Computed values

With r2SCAN, we obtain for the O-doped W Σ3(111) grain boundary (interstitial site 1) an excess volume of 0.450 angstrom and a specific resistance AR of 1.275 fΩ m².